Calculated properties

r2SCAN+rVV10 run on PdFr2H4 [I4/mmm] finished: me* = 0.50 mₑ
MGGAC run on MgTe [F-43m], at 3 GPa finished: me* = 0.37 mₑ
PBEsol run on Sc3MgSe [Cmmm] finished: formation energy from the elements = -0.49 eV/atom
r2SCAN run on Hf3NbN4 [Fmmm] finished: volume = 11.3 Å^3/atom